Computed values

monoclinic MgZnSiO₄ (C2/m, monoclinic), germanium at the silicon position (Ge_Si), 1 in 4 by GGA-PBEsol => theoretical maximum bandgap in the neighbourhood of the Fermi energy 2.886 eV, theoretical E_gap (HOMO-LUMO) 2.886 eV
trigonal ordered InSe₀.₈₇₅S₀.₁₂₅ (P3m1, trigonal), neutral sulfur antisite on the selenium site (S_Se) (site 5 of 7), 48-atom cell by r2SCAN+D3(BJ) => theoretical maximum bandgap in the neighbourhood of the Fermi energy 0.836 eV, theoretical E_gap (HOMO-LUMO) 0.836 eV
monoclinic BeP₂ (C2/c, monoclinic) by evGW0@r2SCAN => theoretical maximum bandgap in the neighbourhood of the Fermi energy 1.591 eV, theoretical E_gap (HOMO-LUMO) 1.591 eV
BiTeO4 (P1), Pb substituting for Bi (site 3 of 3), 1 in 8 by DFT-LDA (remark: doubtful) => theoretical maximum bandgap in the neighbourhood of the Fermi energy 1.638 eV